DFT results

hafnium aluminum indium phosphide Hf$_6$AlInP$_2$ (Amm2, No. 38) by DFT (r2SCAN) → density of states within about 0.4 eV of the Fermi level 0.597 states/eV per atom, energy of mixing from Hf3AlP and Hf3InP in the Cmcm structure -4.454 meV/atom
BaCuSi (P213) by OFR2 → calculated band gap 0.0 eV
dinickel silicide (100) surface (P4/nmm, No. 129), 8.5 Å film by DFT (PBEsol) → surface energy 2.1 J/m2
intermetallic Ti$_2$PdCu$_2$Zn$_2$ (10-11) surface (R-3m, No. 166), 10.8 Å film by DFT (PBEsol) (remark: doubtful: the cells may be in different spin or electronic states, so their differences needn't come from the stated change) → net magnetic moment 0.1 μB/atom